When hexagonal BaSn3O4 in P-62c is calculated with a fit to the RPA's screening (on r2SCAN's bands), the screening wavenumber is 1.25 Å⁻¹.